DFT results

We ran DD-RSH-CAM on Sc on Zr's site in HfZrO4 in P-1 (an ordered alloy) and found that its r_min(Sc–O), charge state q = +2 is 2.00 Å, its scandium displacement from the lattice site in the +2 charge state is 0.33 Å, its r_min(Sc–O), charge state q = +1 is 2.06 Å, its scandium displacement from the lattice site in the +1 charge state is 0.22 Å, its r_min(Sc–O), charge state q = -1 is 2.06 Å and its scandium displacement from the lattice site in the -1 charge state is 0.03 Å.
When a Sc_Ta center in ferroelectric LiTaO3 is calculated with DD-RSH-CAM (remark: this charge state isn't settled), the r_min(Sc–O), charge state q = +4 is 1.90 Å, the scandium displacement from the lattice site in the +4 charge state is 0.50 Å, the r_min(Sc–O), charge state q = +3 is 1.88 Å, the scandium displacement from the lattice site in the +3 charge state is 0.77 Å, the r_min(Sc–O), charge state q = +1 is 1.94 Å and the scandium displacement from the lattice site in the +1 charge state is 0.50 Å.